Q: What does PBEsol on r2SCAN geometries give for W migration by the interstitial mechanism in MoSi2 [I4/mmm] (remark: not checked against measurements)?
A: The migration barrier (within the (001) plane) is 1.29 eV, the migration barrier (in all three dimensions) is 2.68 eV, the energy of the true interstitial above the lowest form, where it takes a host atom's site is 0.09 eV and the migration barrier as a true interstitial, never resting on a host atom's site is 1.20 eV.